When Si2C3 in No. 74 (+0.8% equibiaxial strain in (010)) is calculated with HSE06+D3(BJ) (remark: doubtful: the k-mesh, or the interpolation on it, may be too coarse), the N(E) within ~0.2 eV of EF is 0.184 states/eV per atom.

When Ca2Co2CuO5 in No. 38 is calculated with optPBE-vdW, the N(E) within ~0.2 eV of EF is 0.695 states/eV per atom, the spin polarization near the Fermi level is -55.19 % and the maximum local spin moment is 1.617 Bohr magnetons.

When K3Ag2AuAs2 in No. 11 is calculated with PBEsol+D3(BJ) (remark: doubtful: it includes the strain energy of another functional's geometry), the formation energy from the elements is -0.32 eV per atom.

When SrMnAl3 in No. 221 is calculated with HSE06, the calculated energy gap is 0.00 eV.